Zr2FePd (P4/mmm) by r2SCAN => C11 196 GPa, C12 90.1 GPa, C13 101 GPa, C33 203 GPa, C44 30.1 GPa, C66 28.2 GPa
MgPt2Zn2 (C2/m) by r2SCAN => Pt 5d partial density of states at the Fermi level per eV per Pt atom 0.23, Zn 3d partial density of states at the Fermi level per eV per Zn atom 0.008